Calculated properties

gaseous SeH(OEt) (name: ethoxohydridoselenium) was studied in ωB97M-V//ωB97X-D3(BJ), where its proportion of Se 4p character in the extra electron's orbital in the optimised anion structure equals 85 %, its proportion of O 2p character in the extra electron's orbital in the optimised anion structure equals 9 % and its r_rms (added-electron orbital, anion at its optimized geometry) equals 1.7 Å.